1. hydroxylated α-cristobalite SiO2(101) (single silanols, 4.9 OH/nm²), C atom (in C7H9O3Ru; bonded to 3 H and C) of the adsorbed product of the step O-Ru(EtCp)* + O3 → O-Ru(EtCpO3)* (earlier: Ru(EtCp)(dmpd) binds at O-H and loses dmpd as Hdmpd; dmpd = 2,4-dimethylpentadienyl), coverage 0.61 per nm²: PBEsol ΔSCF on r2SCAN+rVV10 geometries (remark: not checked against measurements; the product may have lower forms) core-level C 1s binding-energy shift (relative to C bonded to 3 H and C in gaseous Ru(EtCp)(dmpd), 1.52 Å from its heavy neighbour) -0.38 eV
2. surface-hydroxylated m-HfO2(-111) (2.3 OH_t and 2.3 OH_br per nm²), C atom (in C10H14IrO4; bonded to O and 2 C; one of 4 alike) of the adsorbed product of the step O-H* + Ir(acac)3 → O-Ir(acac)2* + Hacac, coverage 0.76 per nm²: PBEsol ΔSCF on r2SCAN+rVV10 geometries (remark: not checked against measurements; the product may have lower forms; less sure, as electrons probably drifted into a level that the hole pulls down) core-level C 1s binding-energy shift (relative to C bonded to O and 2 C in gaseous Ir(acac)3) 0.02 eV
3. hydroxylated α-Al2O3(1-102), with 4.1 terminal OH and 4.1 bridging OH per nm², C atom (bonded to H and 2 C; one of 5 alike) of intact adsorbed aniline, coverage 0.82 per nm²: HSE06 ΔSCF on r2SCAN+rVV10 geometries (remark: not checked against measurements) core-level C 1s binding-energy shift (relative to C bonded to H and 2 C in gaseous aniline, a mean over 5 such atoms) -0.21 eV
4. clean β-Si3N4(0001) slab, C atom (in C5H7O2; bonded to 3 H and C; one of 2 alike) of reacted acetylacetone (enol) (split into C5H7O2 (on N and Si) and H (on N)), coverage 0.67 per nm²: HSE06 ΔSCF on r2SCAN+rVV10 geometries (remark: not checked against measurements; the surface is metastable, as it has a lower form; other products may be lower) core-level C 1s binding-energy shift (relative to C bonded to 3 H and C in gaseous Hacac, a mean over 2 such atoms) -1.01 eV
5. Ru(0001), with a quarter layer of O in hcp hollows (2×2), C atom (bonded to O and 3 C; one of 4 alike) of intact adsorbed Hf(OtBu)4, coverage 0.57 per nm²: PBEsol ΔSCF on r2SCAN+rVV10 geometries (remark: not checked against measurements; a bond of the surface opens) core-level C 1s binding-energy shift (relative to C bonded to O and 3 C in gaseous Hf(OtBu)4, after adding the adsorbate-free surface's work function) -0.31 eV